Calculated properties

crystal  case  functional  ²⁷Al quadrupolar coupling constant [MHz]  quadrupolar asymmetry parameter ηQ  N↑ − N↓ in the atom's Voronoi cell [electrons]  s-projected spin magnetization within the atom's PAW sphere [electrons]  local p-channel spin population (PAW-sphere projection) [electrons]  Nd↑ − Nd↓ in the atom's PAW sphere [electrons]
corundum (Al2O3)  complex formed by yttrium substituting for aluminum and yttrium substituting for aluminum (Y_{Al}–Y_{Al}), charge -1, spin 1/2, about C1 symmetry, nucleus: Al with 6 O at 1.79 to 2.05 Å, 4.91 Å from the atom with the most spin  HSE06 hybrid DFT  -12.2  0.16  0.009  0.005  0.004  0.001